Calculated properties

DFT (PBEsol) run on wurtzite MgTe (space group P63mc), neutral Te vacancy, 36-atom cell, Te-rich finished: formation energy E_f = 3.42 eV
rev-vdW-DF2 run on MoWSe₂Te₂ (space group P6̄m2, no. 187), neutral Mo vacancy, under -0.75% of biaxial strain in the (0001) plane (on the ordered crystal's own axes), 24-atom cell, from the pure elements finished: formation energy E_f = 5.02 eV
MACE-MPA-0 (machine-learned potential) run on InPtSc (space group P31m, no. 157), neutral In vacancy, 27-atom cell, from the pure elements finished: formation energy E_f = 1.81 eV
MACE-MPA-0 (machine-learned potential) run on W3Ge2Si4 (space group Fmm2), neutral Si vacancy (next to 2 Ge, 3 Si and 5 W), 27-atom cell, from the pure elements finished: formation energy E_f = 1.58 eV
SevenNet-0 (machine-learned potential) run on TaNb4N5 (space group P-6m2), neutral N vacancy (site 3 of 3), 40-atom cell, from the pure elements finished: formation energy E_f = 3.18 eV
DFT (PBEsol) run on TiGeCSi (space group P3m1, no. 156), neutral C vacancy, 36-atom cell, from the pure elements finished: formation energy E_f = 0.46 eV
LAK run on Al₉Nb₃Ti₄ (space group P4/mmm, no. 123), neutral Ti on the Al site (next to 8 Al and 4 Ti), 32-atom cell, from the pure elements (remark: doubtful: it includes the strain energy of another functional's geometry) finished: formation energy E_f = -0.82 eV
DFT (PBEsol) run on Al₃Ga₂ScN₆ (space group Cm, no. 8), neutral N vacancy (site 3 of 6), 36-atom cell, from the pure elements finished: formation energy E_f = 5.01 eV
SevenNet-l3i5 (machine-learned potential) run on Sc₂SeTe₂, neutral Te on the Se site in a sheet, 35-atom cell, from the pure elements finished: formation energy E_f = 0.97 eV
PET-OMat-S (machine-learned potential) run on CdNaSb (space group Pnma, no. 62), neutral Na vacancy, 24-atom cell, from the pure elements finished: formation energy E_f = 1.16 eV
DFT (LDA) run on Al₂SeS (space group P6̄m2, no. 187), neutral Al on the S site, 32-atom cell, from the pure elements (remark: doubtful: it includes the strain energy of another functional's geometry) finished: formation energy E_f = 4.55 eV
PBE+D3(BJ) run on MgSr₂H₆ (space group P3̄m1, no. 164), neutral Li at an interstitial site, 27-atom cell, from the pure elements (remark: doubtful: it includes the strain energy of another functional's geometry) finished: formation energy E_f = 0.74 eV
LAK run on Sn₂GeSi (space group P3m1, no. 156), neutral Si vacancy (next to 1 Ge and 3 Sn), 32-atom cell, from the pure elements (remark: doubtful: it includes the strain energy of another functional's geometry) finished: formation energy E_f = 1.12 eV
DFT (PBEsol) run on AlInN₂ (space group P3m1, no. 156), neutral Cu at an interstitial site, 36-atom cell, from the pure elements (remark: doubtful: it includes the strain energy of another functional's geometry) finished: formation energy E_f = 3.65 eV
DFT (PBE) run on GaAl3O6 (space group R3), neutral Al-on-Ga antisite, 40-atom cell, from the pure elements finished: formation energy E_f = -3.00 eV
PET-MAD-S 1.6 (machine-learned potential) run on WN (space group P6₃mc, no. 186), neutral interstitial N, 36-atom cell, W-rich finished: formation energy E_f = 1.29 eV